AlBe9Co2 [P-4m2, no. 115] by r2SCAN -> r2SCAN logarithmically averaged phonon energy ħω_log 45.0 meV, r2SCAN product λ⟨ω²⟩ of EPC constant and mean square phonon frequency 731 meV²
Cu5CdSn2Te4Se4 [P-42m] by r2SCAN -> r2SCAN logarithmically averaged phonon energy ħω_log 8.8 meV, r2SCAN product λ⟨ω²⟩ of EPC constant and mean square phonon frequency 24 meV²
C3Nb2Ti [P-3m1, no. 164] by r2SCAN -> r2SCAN logarithmically averaged phonon energy ħω_log 31.8 meV, London magnetic penetration depth of the defect-free crystal from r2SCAN 42 nm, clean-limit coherence length (r2SCAN) 59 nm, relative width of the superconducting gap distribution on the Fermi surface (r2SCAN functional) 31 %, r2SCAN product λ⟨ω²⟩ of EPC constant and mean square phonon frequency 1362 meV², thermodynamic critical magnetic field at 0 K 102 mT
N5Zr6 [P4/mmm, no. 123] by r2SCAN -> r2SCAN logarithmically averaged phonon energy ħω_log 20.8 meV, London magnetic penetration depth of the defect-free crystal from r2SCAN 64 nm, ξ_clean 10 nm, relative width of the superconducting gap distribution on the Fermi surface (r2SCAN functional) 48 %, r2SCAN product λ⟨ω²⟩ of EPC constant and mean square phonon frequency 1126 meV²
Sc8O7N [Fm-3m] by r2SCAN -> r2SCAN logarithmically averaged phonon energy ħω_log 32.0 meV, London magnetic penetration depth of the defect-free crystal from r2SCAN 51 nm, clean-limit coherence length (r2SCAN) 129 nm, relative width of the superconducting gap distribution on the Fermi surface (r2SCAN functional) 54 %, r2SCAN product λ⟨ω²⟩ of EPC constant and mean square phonon frequency 717 meV², J_d (clean limit) 30 MA/cm²
AlBe3N7Ti4 [P3m1, no. 156] by r2SCAN -> r2SCAN logarithmically averaged phonon energy ħω_log 33.2 meV, London magnetic penetration depth of the defect-free crystal from r2SCAN 63 nm, clean-limit coherence length (r2SCAN) 58 nm, relative width of the superconducting gap distribution on the Fermi surface (r2SCAN functional) 33 %, r2SCAN product λ⟨ω²⟩ of EPC constant and mean square phonon frequency 1068 meV²
Zr7TaN8 [Fm-3m] by r2SCAN -> r2SCAN logarithmically averaged phonon energy ħω_log 21.7 meV, London magnetic penetration depth of the defect-free crystal from r2SCAN 36 nm, clean-limit coherence length (r2SCAN) 31 nm, relative width of the superconducting gap distribution on the Fermi surface (r2SCAN functional) 45 %, r2SCAN product λ⟨ω²⟩ of EPC constant and mean square phonon frequency 1211 meV²
As2Ba2HfLa2O8Ru2Sc2 [I4/mmm, no. 139] by r2SCAN -> r2SCAN logarithmically averaged phonon energy ħω_log 14.8 meV, London magnetic penetration depth of the defect-free crystal from r2SCAN 143 nm, clean-limit coherence length (r2SCAN) 75 nm, relative width of the superconducting gap distribution on the Fermi surface (r2SCAN functional) 17 %, r2SCAN product λ⟨ω²⟩ of EPC constant and mean square phonon frequency 241 meV²
TaB2 [R-3m] by r2SCAN -> r2SCAN logarithmically averaged phonon energy ħω_log 32.6 meV, r2SCAN product λ⟨ω²⟩ of EPC constant and mean square phonon frequency 847 meV²
Nb6RbS8 [P-6, no. 174] by r2SCAN -> r2SCAN logarithmically averaged phonon energy ħω_log 14.6 meV, London magnetic penetration depth of the defect-free crystal from r2SCAN 108 nm, clean-limit coherence length (r2SCAN) 722 nm, r2SCAN product λ⟨ω²⟩ of EPC constant and mean square phonon frequency 143 meV²
C3Nb2Zr [P-3m1, no. 164] by r2SCAN -> r2SCAN logarithmically averaged phonon energy ħω_log 25.0 meV, London magnetic penetration depth of the defect-free crystal from r2SCAN 60 nm, clean-limit coherence length (r2SCAN) 35 nm, relative width of the superconducting gap distribution on the Fermi surface (r2SCAN functional) 48 %, r2SCAN product λ⟨ω²⟩ of EPC constant and mean square phonon frequency 1204 meV²
COZr2 [I41/amd, no. 141] by r2SCAN -> r2SCAN logarithmically averaged phonon energy ħω_log 28.8 meV, London magnetic penetration depth of the defect-free crystal from r2SCAN 41 nm, clean-limit coherence length (r2SCAN) 95 nm, relative width of the superconducting gap distribution on the Fermi surface (r2SCAN functional) 57 %, r2SCAN product λ⟨ω²⟩ of EPC constant and mean square phonon frequency 863 meV²
Nb2Ge [Cmce] by r2SCAN -> r2SCAN logarithmically averaged phonon energy ħω_log 12.6 meV, London magnetic penetration depth of the defect-free crystal from r2SCAN 66 nm, clean-limit coherence length (r2SCAN) 59 nm, relative width of the superconducting gap distribution on the Fermi surface (r2SCAN functional) 89 %, r2SCAN product λ⟨ω²⟩ of EPC constant and mean square phonon frequency 221 meV²
C3Mo2Ti2 [R-3m, no. 166] by r2SCAN -> r2SCAN logarithmically averaged phonon energy ħω_log 30.6 meV, London magnetic penetration depth of the defect-free crystal from r2SCAN 53 nm, clean-limit coherence length (r2SCAN) 61 nm, relative width of the superconducting gap distribution on the Fermi surface (r2SCAN functional) 43 %, r2SCAN product λ⟨ω²⟩ of EPC constant and mean square phonon frequency 1236 meV², thermodynamic critical magnetic field at 0 K 80 mT
NbOsSn [F-43m] by r2SCAN -> r2SCAN logarithmically averaged phonon energy ħω_log 13.3 meV, London magnetic penetration depth of the defect-free crystal from r2SCAN 63 nm, clean-limit coherence length (r2SCAN) 17 nm, relative width of the superconducting gap distribution on the Fermi surface (r2SCAN functional) 14 %, r2SCAN product λ⟨ω²⟩ of EPC constant and mean square phonon frequency 282 meV²
Zr3Nb2Ir3 [P63/mcm] by r2SCAN -> r2SCAN logarithmically averaged phonon energy ħω_log 14.9 meV, London magnetic penetration depth of the defect-free crystal from r2SCAN 71 nm, clean-limit coherence length (r2SCAN) 187 nm, relative width of the superconducting gap distribution on the Fermi surface (r2SCAN functional) 50 %, r2SCAN product λ⟨ω²⟩ of EPC constant and mean square phonon frequency 153 meV²
Ti4N3 [I4/mmm] by r2SCAN -> r2SCAN logarithmically averaged phonon energy ħω_log 29.1 meV, London magnetic penetration depth of the defect-free crystal from r2SCAN 64 nm, clean-limit coherence length (r2SCAN) 73 nm, relative width of the superconducting gap distribution on the Fermi surface (r2SCAN functional) 58 %, r2SCAN product λ⟨ω²⟩ of EPC constant and mean square phonon frequency 868 meV²
H8Na6Rh [Fm-3m, no. 225] by r2SCAN -> r2SCAN logarithmically averaged phonon energy ħω_log 27.9 meV, r2SCAN product λ⟨ω²⟩ of EPC constant and mean square phonon frequency 2280 meV²
Ag7SeTl [P4/nmm, no. 129] by r2SCAN -> r2SCAN logarithmically averaged phonon energy ħω_log 8.2 meV, r2SCAN product λ⟨ω²⟩ of EPC constant and mean square phonon frequency 40 meV²
CdPdPt4Ra4 [C2/m, no. 12] by r2SCAN -> r2SCAN logarithmically averaged phonon energy ħω_log 6.6 meV, r2SCAN product λ⟨ω²⟩ of EPC constant and mean square phonon frequency 9 meV²
N4Zr5 [I4/m, no. 87] by r2SCAN -> r2SCAN logarithmically averaged phonon energy ħω_log 27.1 meV, London magnetic penetration depth of the defect-free crystal from r2SCAN 64 nm, ξ_clean 27 nm, relative width of the superconducting gap distribution on the Fermi surface (r2SCAN functional) 61 %, r2SCAN product λ⟨ω²⟩ of EPC constant and mean square phonon frequency 1099 meV²
ScMoC2 [P63/mmc] by r2SCAN -> r2SCAN logarithmically averaged phonon energy ħω_log 21.8 meV, London magnetic penetration depth of the defect-free crystal from r2SCAN 87 nm, clean-limit coherence length (r2SCAN) 1 nm, relative width of the superconducting gap distribution on the Fermi surface (r2SCAN functional) 25 %, r2SCAN product λ⟨ω²⟩ of EPC constant and mean square phonon frequency 3140 meV², thermodynamic critical magnetic field at 0 K 1538 mT
InZr3 [Pm-3m, no. 221] by r2SCAN -> r2SCAN logarithmically averaged phonon energy ħω_log 14.5 meV, London magnetic penetration depth of the defect-free crystal from r2SCAN 63 nm, ξ_clean 901 nm, r2SCAN product λ⟨ω²⟩ of EPC constant and mean square phonon frequency 112 meV²
Be5Cu2Ni5Zn2 [P4/mmm, no. 123] by r2SCAN -> r2SCAN logarithmically averaged phonon energy ħω_log 25.0 meV, r2SCAN product λ⟨ω²⟩ of EPC constant and mean square phonon frequency 201 meV²